Computed values

amorphous Ta₂O₅ with a surface OH density of 4.7 nm⁻², surface Ta atom (bonded to 5 O, and to S of the adsorbate; 3.8 Å below the adsorbate-free surface's top heavy atom) beside intact adsorbed EtSH, θ = 0.79 nm⁻² | r2SCAN+rVV10 (remark: one small patch, and a learned potential made the glass; the surface is metastable, as it has a lower form) | smallest bonded Ta–O distance: 1.86 Å | length of the longest tantalum–oxygen bond: 1.99 Å | substrate–adsorbate bond distance d(Ta–S): 2.86 Å